Simulation summary

formula, space group, case, theory, ionisation energy [eV]
GeZrO4, Cmmm, "(100) surface, 9.8 Å film", PBEsol, 7.57